DFT results

Q: What does DFT-r2SCAN give for Zr8C2N (C2/m)?
A: The resistivity times mean free path along worst axis is 26.2 ×10⁻¹⁶ Ω m².

Task: estimate the DFT-r2SCAN result for silver dithionate (P21/c).
Answer: bulk modulus 16 GPa

Task: estimate the DFT-r2SCAN result for Pd8ZnAl2 (C2/m).
Answer: energy of formation -0.58 eV per atom

Task: estimate the DFT-r2SCAN result for MgRhSi2 (Cmcm).
Answer: calculated band gap 0.00 eV